DFT results

Formula & Space group & Method & Maximum stress-optic coefficient [per TPa] & Maximum M$_2$ (longitudinal acoustic mode) [10⁻¹⁵ s³/kg] & Largest Brillouin scattering figure of merit n⁷p²/ρv [10⁻⁹ m² s/kg] \\
\hline
Na$_3$AlAs$_2$ & Ibam, no. 72 & r²SCAN+rVV10 & 29.94 & 15.36 & 143 \\